Computed values

crystal & functional & remark & depth of the deepest binding site below the free-atom energy (positive if bound) [eV] & relative energy of the permeation transition state (reference: isolated atom) [eV] & most favorable site energy, adatom on the perfect sheet as reference [eV] & energy at the top of the pass-through path measured from the adatom state on the pristine monolayer [eV] \\
\hline
one Pb atom on free-standing monolayer 1H-WSe2 with two Se vacancies, one in each face and as close as they can be & RPBE on r2SCAN+rVV10 geometries & the same calculation in r2SCAN+rVV10 missed its lab check & 1.81 & 2.08 & -1.39 & 2.50 \\